Simulation summary

[DD-RSH-CAM] HfIrSb (F-43m), keeping the TiIrSb lattice: calculated band gap = 2.11 eV
[PBEsol] BaCo2B2 (I4/mmm): density of states within about 0.2 eV of the Fermi energy = 0.367 states/eV per atom, VRH shear modulus G = 60.66 GPa, Hill-averaged Young's modulus = 152.9 GPa, C11 = 246.8 GPa, C12 = 70.43 GPa, C13 = 50.18 GPa